* U₃Ir₃Sb₄ (space group I4̄3d, #220): DFT-r2SCAN equilibrium crystal shape (ECS) elongation 1, ECS flatness 1, average surface energy of the equilibrium crystal shape 1.06 J/m2, E_f of a 5 nm nanoparticle -0.490 eV per atom, sphericity (Wulff construction) 0.96, {100} Wulff area fraction 4 %
* Sb₅AsTe₃ (space group P3m1, #156): r²SCAN+rVV10 equilibrium crystal shape (ECS) elongation 1
* Zr₄NbHgCdTlB₈ (space group P31m, #157): DFT-r2SCAN equilibrium crystal shape (ECS) elongation 1, ECS flatness 6.67, fractional area of the dominant set of symmetry-equivalent faces on the Wulff polyhedron 78 %, average surface energy of the equilibrium crystal shape 0.71 J/m2, E_f of a 5 nm nanoparticle -0.625 eV per atom, sphericity (Wulff construction) 0.54
* Pd3Te2 (space group Cmcm): r²SCAN+rVV10 equilibrium crystal shape (ECS) elongation 1.09, ECS flatness 1.19, fractional area of the dominant set of symmetry-equivalent faces on the Wulff polyhedron 19 %, average surface energy of the equilibrium crystal shape 0.85 J/m2, E_f of a 5 nm nanoparticle -0.215 eV per atom, sphericity (Wulff construction) 0.96
* CsSc₄Ir₁₂Zn₂Sn₂ (space group P4/mmm, #123): DFT-r2SCAN equilibrium crystal shape (ECS) elongation 1, ECS flatness 5.83, fractional area of the dominant set of symmetry-equivalent faces on the Wulff polyhedron 75 %, average surface energy of the equilibrium crystal shape 0.65 J/m2, E_f of a 5 nm nanoparticle -0.385 eV per atom, sphericity (Wulff construction) 0.58
* vanadium monosulfide (space group P6₃/mmc, #194): DFT-r2SCAN equilibrium crystal shape (ECS) elongation 1, ECS flatness 1.05, fractional area of the dominant set of symmetry-equivalent faces on the Wulff polyhedron 63 %, average surface energy of the equilibrium crystal shape 1.26 J/m2, E_f of a 5 nm nanoparticle -1.163 eV per atom, sphericity (Wulff construction) 0.94
* WIr8Tl (space group Cmcm): DFT-r2SCAN equilibrium crystal shape (ECS) elongation 1.06, ECS flatness 8.59, fractional area of the dominant set of symmetry-equivalent faces on the Wulff polyhedron 83 %, average surface energy of the equilibrium crystal shape 0.64 J/m2, sphericity (Wulff construction) 0.47
* RbHf₆N₇ (space group R3m, #160): DFT-r2SCAN equilibrium crystal shape (ECS) elongation 1
* Y₇InN₇ (space group I4/mmm, #139): DFT-r2SCAN equilibrium crystal shape (ECS) elongation 1, ECS flatness 5.87, fractional area of the dominant set of symmetry-equivalent faces on the Wulff polyhedron 74 %, average surface energy of the equilibrium crystal shape 0.40 J/m2, E_f of a 5 nm nanoparticle -1.705 eV per atom, sphericity (Wulff construction) 0.56
* CuVO₄ (space group Imma, #74): r²SCAN+U+rVV10 equilibrium crystal shape (ECS) elongation 1.1, ECS flatness 2.74, fractional area of the dominant set of symmetry-equivalent faces on the Wulff polyhedron 51 %, average surface energy of the equilibrium crystal shape 0.62 J/m2, E_f of a 5 nm nanoparticle -1.433 eV per atom, sphericity (Wulff construction) 0.77
* K₂Ca₉Ni₆Ru₁₈P₂₄ (space group P4mm, #99): DFT-r2SCAN equilibrium crystal shape (ECS) elongation 1, ECS flatness 4.97, fractional area of the dominant set of symmetry-equivalent faces on the Wulff polyhedron 71 %, average surface energy of the equilibrium crystal shape 0.68 J/m2, E_f of a 5 nm nanoparticle -0.779 eV per atom, sphericity (Wulff construction) 0.62
* BaSrPd₃P₃ (space group Immm, #71): DFT-r2SCAN equilibrium crystal shape (ECS) elongation 1.05, ECS flatness 1.01, average surface energy of the equilibrium crystal shape 0.73 J/m2, E_f of a 5 nm nanoparticle -0.857 eV per atom, sphericity (Wulff construction) 0.90
* Fe₆AlSn (space group P4/mmm, #123): DFT-r2SCAN equilibrium crystal shape (ECS) elongation 1, ECS flatness 1.16, average surface energy of the equilibrium crystal shape 1.76 J/m2, E_f of a 5 nm nanoparticle 0.162 eV per atom, sphericity (Wulff construction) 0.95
* Sm₄IrGa₁₂ (space group Im3̄m, #229): DFT-r2SCAN equilibrium crystal shape (ECS) elongation 1, ECS flatness 1, average surface energy of the equilibrium crystal shape 1.22 J/m2, E_f of a 5 nm nanoparticle -0.494 eV per atom, sphericity (Wulff construction) 0.98, {100} Wulff area fraction 20 %
* Na₂La₁₄Ge₇Te₈ (space group R3̄m, #166): DFT-r2SCAN equilibrium crystal shape (ECS) elongation 1, fractional area of the dominant set of symmetry-equivalent faces on the Wulff polyhedron 85 %
* Pb₁₂O₁₇ (space group P1̄, #2): DFT-r2SCAN equilibrium crystal shape (ECS) elongation 1.02, ECS flatness 1.1, fractional area of the dominant set of symmetry-equivalent faces on the Wulff polyhedron 30 %, average surface energy of the equilibrium crystal shape 0.46 J/m2, E_f of a 5 nm nanoparticle -1.038 eV per atom, sphericity (Wulff construction) 0.88
* Ta₃Au₂C₂ (space group R3̄m, #166): DFT-r2SCAN equilibrium crystal shape (ECS) elongation 1, ECS flatness 1.59, fractional area of the dominant set of symmetry-equivalent faces on the Wulff polyhedron 38 %, average surface energy of the equilibrium crystal shape 1.63 J/m2, E_f of a 5 nm nanoparticle -0.303 eV per atom, sphericity (Wulff construction) 0.86
* InGaTa₄Te₄ (space group Pbam, #55): DFT-r2SCAN equilibrium crystal shape (ECS) elongation 9.88, ECS flatness 1.06, fractional area of the dominant set of symmetry-equivalent faces on the Wulff polyhedron 66 %, average surface energy of the equilibrium crystal shape 0.13 J/m2, E_f of a 5 nm nanoparticle -0.328 eV per atom, sphericity (Wulff construction) 0.57
* Ti19N20 (space group P-1): DFT-r2SCAN equilibrium crystal shape (ECS) elongation 1, ECS flatness 1, fractional area of the dominant set of symmetry-equivalent faces on the Wulff polyhedron 33 %, average surface energy of the equilibrium crystal shape 1.50 J/m2, E_f of a 5 nm nanoparticle -1.783 eV per atom, sphericity (Wulff construction) 0.81
* HgCd4O5 (space group I4/m): DFT-r2SCAN equilibrium crystal shape (ECS) elongation 1.05, ECS flatness 1, average surface energy of the equilibrium crystal shape 0.64 J/m2, E_f of a 5 nm nanoparticle -0.972 eV per atom, sphericity (Wulff construction) 0.81, {001} Wulff area fraction 31 %
* ScPd₄Cd₃ (space group I4/mmm, #139): DFT-r2SCAN equilibrium crystal shape (ECS) elongation 1, ECS flatness 1.05, average surface energy of the equilibrium crystal shape 1.24 J/m2, E_f of a 5 nm nanoparticle -0.449 eV per atom, sphericity (Wulff construction) 0.95, {001} Wulff area fraction 6 %
* NaGaTe₂ (space group I4/mcm, #140): r²SCAN+rVV10 equilibrium crystal shape (ECS) elongation 1.9, ECS flatness 1, fractional area of the dominant set of symmetry-equivalent faces on the Wulff polyhedron 45 %, average surface energy of the equilibrium crystal shape 0.34 J/m2, E_f of a 5 nm nanoparticle -0.626 eV per atom, sphericity (Wulff construction) 0.90
* Nd₇B₈C₈Te₂SeS₂ (space group P1, #1): r²SCAN+rVV10 equilibrium crystal shape (ECS) elongation 1.01, ECS flatness 3.52, fractional area of the dominant set of symmetry-equivalent faces on the Wulff polyhedron 58 %, average surface energy of the equilibrium crystal shape 0.80 J/m2, E_f of a 5 nm nanoparticle -0.822 eV per atom, sphericity (Wulff construction) 0.71
* Zr8Pb3C7 (space group P-6m2): DFT-r2SCAN (remark: with most of the surface rearranged) equilibrium crystal shape (ECS) elongation 1, fractional area of the dominant set of symmetry-equivalent faces on the Wulff polyhedron 97 %
* BiTi8O7 (space group Cmmm): DFT-r2SCAN equilibrium crystal shape (ECS) elongation 1.27, ECS flatness 1.28, fractional area of the dominant set of symmetry-equivalent faces on the Wulff polyhedron 39 %, average surface energy of the equilibrium crystal shape 1.15 J/m2, E_f of a 5 nm nanoparticle -2.331 eV per atom
* Zr₃C₂Te (space group R3̄m, #166): DFT-r2SCAN equilibrium crystal shape (ECS) elongation 1, ECS flatness 1.71, fractional area of the dominant set of symmetry-equivalent faces on the Wulff polyhedron 42 %, average surface energy of the equilibrium crystal shape 1.27 J/m2, E_f of a 5 nm nanoparticle -0.827 eV per atom, sphericity (Wulff construction) 0.86
* Pt₂Se₃ (space group R3̄m, #166): r²SCAN+rVV10 equilibrium crystal shape (ECS) elongation 1, ECS flatness 4.49, fractional area of the dominant set of symmetry-equivalent faces on the Wulff polyhedron 67 %, average surface energy of the equilibrium crystal shape 0.49 J/m2, E_f of a 5 nm nanoparticle -0.289 eV per atom, sphericity (Wulff construction) 0.65
* Hf₃Pb₂C₂ (space group R3̄m, #166): DFT-r2SCAN equilibrium crystal shape (ECS) elongation 1, fractional area of the dominant set of symmetry-equivalent faces on the Wulff polyhedron 75 %
* Li₈Ti₁₂B₃₂F (space group P6̄m2, #187): DFT-r2SCAN equilibrium crystal shape (ECS) elongation 1, ECS flatness 12.11, fractional area of the dominant set of symmetry-equivalent faces on the Wulff polyhedron 85 %, average surface energy of the equilibrium crystal shape 0.62 J/m2, sphericity (Wulff construction) 0.40
* La₃BiO₂ (space group I4/mmm, #139): DFT-r2SCAN equilibrium crystal shape (ECS) elongation 1, ECS flatness 1.04, fractional area of the dominant set of symmetry-equivalent faces on the Wulff polyhedron 27 %, average surface energy of the equilibrium crystal shape 0.71 J/m2, E_f of a 5 nm nanoparticle -2.291 eV per atom, sphericity (Wulff construction) 0.98
* Li₂CoN (space group P2₁/c, #14): DFT-r2SCAN equilibrium crystal shape (ECS) elongation 1.47, ECS flatness 1.4, fractional area of the dominant set of symmetry-equivalent faces on the Wulff polyhedron 33 %, average surface energy of the equilibrium crystal shape 0.98 J/m2, E_f of a 5 nm nanoparticle -0.281 eV per atom, sphericity (Wulff construction) 0.88
* Ba₃ZnRuIrO₉ (space group P3̄m1, #164): r²SCAN+rVV10 equilibrium crystal shape (ECS) elongation 1.07, ECS flatness 1, fractional area of the dominant set of symmetry-equivalent faces on the Wulff polyhedron 23 %, average surface energy of the equilibrium crystal shape 1.17 J/m2, E_f of a 5 nm nanoparticle -1.974 eV per atom, sphericity (Wulff construction) 0.95